Calculated properties

With HSE06, we obtain for the (11-20) surface of hexagonal-diamond Ge (P63/mmc) (4.1 Å film, hydrogen-capped) a theoretical band gap E_g of 3.41 eV.
Calculations on a thin (010)-oriented layer of Au2CsRbSe2 (about 11 Å thick, orientation given in the ordered crystal's axes, with silver in place of the outermost rubidium) with PBE yield a nearest-neighbor distance averaged over all atoms of 2.689 angstrom, a height difference Δz between the highest and lowest atoms of 8.744 angstrom and a nearest-neighbor distance between a substituted site and the rest of the film of 2.503 angstrom.
With PBE+rVV10L, we obtain for the (1 1 0) surface of Heusler MgNi2Sn (film thickness 12.9 Å) an electron work function of 4.19 eV.
Calculations on a thin (001)-oriented layer of CoGeNiSi (about 9 Å thick, orientation given in the ordered crystal's axes, with iridium in place of the outermost cobalt) with PBE yield a DOS within ~0.2 eV of E_F of 0.344 states/eV per atom.